Simulation summary

[r²SCAN+rVV10] PtS(112) [P4₂/mmc] covered by AgAlS₂(110) [I4̄2d]: work of separation = 1.38 J/m², shortest distance across = 2.30 Å, interface dipole = 0.05 eV